Computed values

orthorhombic Ge1 O8 Si1 Ti2 (Imm2, orthorhombic), -2% equibiaxial strain in (001) by PBEsol => calculated band-gap energy 1.45 eV
orthorhombic Ir1 O4 Sn1 (Cmmm, orthorhombic), +3% equibiaxial strain in (100) by PBE => lattice parameter a 6.571 Å, b 6.862 Å, c-axis length 3.328 Å, mass per unit volume 8.298 g/cc, mean nearest-neighbour distance 2.041 Å, shortest bond length from Ir to its first coordination sphere 2.002 Å